Computed values

At the DFT-PBE level, Co3AlB (space group Pm-3m) (remark: doubtful) shows a density of states within about 0.2 eV of the Fermi energy of 0.533 states/eV per atom and a spin polarization near EF of -51.21 %.
According to DFT-PBE, a two-dimensional structure of NbWS4 has a density of states within about 0.2 eV of the Fermi energy of 0.453 states/eV per atom.
In the lab, Au (Fm-3m) shows a shear modulus of 28 GPa (fcc, polycrystal), a Young's modulus of 74.5 GPa (electrodeposit), a C11 of 186 GPa (single crystal, 298 K, adiabatic) and a C12 of 163.8 GPa (single crystal). According to DFT (LDA), Au (space group Fm-3m) has a density of states within about 0.2 eV of the Fermi energy of 0.272 states/eV per atom, an average Fermi velocity of 13.85 10⁵ m/s, a Hill shear modulus of 30.41 GPa, a Young's modulus E in the Hill approximation of 86.64 GPa, an elastic modulus C11 of 207.8 GPa and an elastic modulus C12 of 182.9 GPa.
According to DFT-PBEsol, ordered Zr0.5Ti0.5N (space group R-3m) (on the lattice of ZrMoN2) has a density of states within about 0.2 eV of the Fermi energy of 0.394 states/eV per atom and an average Fermi velocity of 6.650 10⁵ m/s.
At the DFT-r2SCAN level, Pt3Zn3Ge2 (space group Pm) (-2.4% biaxial strain in the (001) plane) (remark: doubtful: it relaxed to a cell whose proportions differ from the given one's by over 8%) shows a density of states within about 0.2 eV of the Fermi energy of 0.315 states/eV per atom, an energy difference ΔE with respect to the unstrained lattice of 5.617 meV/atom and a mean in-plane normal stress in the tension-positive convention of -2.324 GPa.
At the DFT-PBE level, AlB2-type niobium diboride (+1% uniaxial strain along [1-100]) shows a density of states within about 0.2 eV of the Fermi energy of 0.339 states/eV per atom, an average Fermi velocity of 8.129 10⁵ m/s, an energy difference ΔE with respect to the unstrained lattice of 1.496 meV/atom and a σ (uniaxial, tension positive) of 5.007 GPa.
According to DFT-PBEsol, beta-divanadium nitride (-1% uniaxial strain along [11-20]) has a density of states within about 0.2 eV of the Fermi energy of 0.538 states/eV per atom, an energy difference ΔE with respect to the unstrained lattice of 1.216 meV/atom and a σ (uniaxial, tension positive) of -3.713 GPa.
According to rev-vdW-DF2, ZrMoSiGe (space group Pmmm) (at 6 GPa) has a density of states within about 0.2 eV of the Fermi energy of 0.553 states/eV per atom and an average Fermi velocity of 5.482 10⁵ m/s.
In experiments on MnAl (τ, P4/mmm), the ordered moment is 1.94 μB (for Mn). At the DFT-PBE level, manganese aluminum (space group Pm-3m) shows a density of states within about 0.2 eV of the Fermi energy of 0.998 states/eV per atom, an average Fermi velocity of 2.642 10⁵ m/s, a spin polarization near EF of -81.96 % and a maximum site-projected spin moment of 1.834 μ_B.
As measured, FeTe (P4/nmm) has an ordered moment of 2.3 μB (for Fe, approximate). According to DFT (LDA), PbO-type iron monotelluride has a density of states within about 0.2 eV of the Fermi energy of 0.800 states/eV per atom, an average Fermi velocity of 2.935 10⁵ m/s, a spin polarization near EF of -7.74 %, a maximum site-projected spin moment of 1.978 μ_B and an energy relative to the P63/mmc phase of -16.11 meV/atom.
According to DFT-PBEsol, MnCoSn2O6 (space group R3) (remark: not the ground state; doubtful) has a density of states within about 0.2 eV of the Fermi energy of 0.394 states/eV per atom and a spin polarization near EF of -51.66 %.
According to LAK, PtTa4C4Sn (space group P3m1) (at 4.5 GPa) has a density of states within about 0.2 eV of the Fermi energy of 0.547 states/eV per atom.
At the revTPSS level, ordered Sn0.6Ge0.4 (space group P4/mbm) shows a density of states within about 0.2 eV of the Fermi energy of 0.477 states/eV per atom.
At the DFT (LDA) level, L12 Co3Pt (at 20 GPa) shows a density of states within about 0.2 eV of the Fermi energy of 1.311 states/eV per atom, an average Fermi velocity of 3.256 10⁵ m/s, a spin polarization near EF of -34.77 % and a maximum site-projected spin moment of 1.502 μ_B.
At the rev-vdW-DF2 level, TiSnTe4 (space group P2/m) (on the lattice of TiPtTe4) shows a density of states within about 0.2 eV of the Fermi energy of 0.580 states/eV per atom.
At the RPBE level, A15 Nb3Sb (remark: doubtful) shows a density of states within about 0.2 eV of the Fermi energy of 0.472 states/eV per atom.